Calculated properties

Within ωB97X-D3(BJ), gaseous Sb(N(CH3)2)2(HCOO) is found to have a dipole moment of 1.70 D. gaseous Hf(C15H39N4Si3)(Me) (C15H39N4Si3 has SMILES C[Si](C)(C)[N-]CCN(CC[N-][Si](C)(C)C)CC[N-][Si](C)(C)C) (from the crystal with space group Pbca, 8 formula units per primitive cell, hypothetical packing copied from the Zr analogue) was studied in rev-vdW-DF2, where its dipole moment equals 3.33 D, its average Hf-N bond distance equals 2.198 Å and its average Hf-C bond distance equals 2.260 Å. gaseous Hf(N(CH3)2)2(NH2NH)Cp was studied in ωB97X-D3(BJ), where its dipole moment equals 2.45 D. Within ωB97M-V without VV10//ωB97X-D3(BJ), gaseous ScCl3(PMe3) (name: trichloro(trimethylphosphine)scandium) is found to have a dipole moment of 5.76 D. Within ωB97X-D3(BJ), gaseous CoHBr(CO)2(NO) (remark: spin-contaminated) is found to have a dipole moment of 3.89 D. Within ωB97X-D3(BJ), gaseous MoO(OSi(OSiH3)3)Br2F is found to have a dipole moment of 2.55 D. Within ωB97X-D3(BJ), gaseous In(CH3S)(CH3)2 is found to have a dipole moment of 2.33 D. Within ωB97X-D3(BJ), gaseous Ta(NH2)3I2 is found to have a dipole moment of 1.51 D. gaseous In(GeH2Cl)Cl2 was studied in ωB97X-D3(BJ), where its dipole moment equals 3.38 D. Within ωB97X-D3(BJ), gaseous triplet CuHCpCl (remark: a species has a lower, rearranged form; a species is a high-lying triplet, not what would really form) is found to have a dipole moment of 5.15 D. Within ωB97X-D3(BJ), gaseous Rh(CH3CH2O)(chd) (chd: 1,3-cyclohexadiene) is found to have a dipole moment of 2.69 D. Within rev-vdW-DF2, gaseous BaC18H38N8, the monomer of Ba2(C9H19N4)4 (C9H19N4 has SMILES CC(=CC(C)=NN(C)C)[N-]N(C)C) (from the P-1 polymorph, 1 formula unit per primitive cell) is found to have a dipole moment of 0.48 D. Within ωB97X-D3(BJ), gaseous Ru(OOH)Cl3 is found to have a dipole moment of 3.36 D. gaseous Ta(CH3CH2O)I4 was studied in ωB97X-D3(BJ), where its dipole moment equals 4.28 D. Within ωB97X-D3(BJ), gaseous Sc(NH2)2Cl is found to have a dipole moment of 3.25 D. gaseous RuH3(SiHCl2)(PF3)3 was studied in ωB97X-D3(BJ), where its dipole moment equals 3.26 D.